Calculated properties

Compound	Space group	System	Theory	Remark	Resistivity at 300 K [μΩ cm]	experimental value
TiTaRu4Al2	P4/mmm	-	DFT (r2SCAN)	-	21.6	-
tetragonal LiAu4	I4/mmm	-	DFT (r2SCAN)	-	4.4	-
rhombohedral Al2Y2Se	R-3m	-	DFT-PBEsol	-	30.7	-
Ti3C2Ge	P63/mmc	+1.6% biaxial strain in the (0001) plane	DFT (r2SCAN)	-	18.1	unstrained Ti3C2Ge (312 MAX phase, P63/mmc): resistivity = 28 μΩ cm (300 K)
body-centered cubic molybdenum	-	+0.5% uniaxial strain along [110]	DFT-PBEsol	-	5.3	unstrained Mo (Im-3m): resistivity = 5 μΩ cm (bulk)
rhombohedral AgIn3Au2	R3m	-	DFT-PBEsol	-	8.2	-
tetragonal PtVHf2	P4/mmm	-	DFT-PBEsol	-	26.8	-
tetragonal GaNi2Mg	P4/mmm	-	DFT (r2SCAN)	-	8.6	-
WCu4	I4/m	-	DFT-PBEsol	-	36.4	-
cubic Al4CdCa	F-43m	-	DFT-PBEsol	doubtful: two programs disagree under PBEsol	22.2	-
Ti3W5	C2	-	DFT (r2SCAN)	-	21.5	-
cubic AgLaSrGe	F-43m	-	DFT (r2SCAN)	-	27.8	-
trigonal YBa	P-3m1	-	DFT-PBEsol	-	101.9	-
tetragonal GaMo4Ge	P4/mmm	-	DFT-PBEsol	-	42.9	-
orthorhombic ZnPtSc	Cmcm	-	DFT (r2SCAN)	-	14.4	-
cubic AuCu4Hf	F-43m	-	DFT (r2SCAN)	-	27.5	-